Calculated properties

GW (G0W0 from LDA) run on rock salt CsCl finished: theoretical electronic band gap = 7.68 eV; vs experiment: CsCl (Pm-3m): band gap = 8.3 eV